We ran HISS on Mg on Hf's site near the interface of monoclinic HfO2(001) on amorphous SiO2 (1.2 Å into the monoclinic HfO2 layer from interface 2, 7-fold coordinated by O) (remark: one site in one model; the same calculation in HSE06 missed its lab check) and found that its transition level above valence band of monoclinic HfO2 (-1/-2) is 2.34 eV.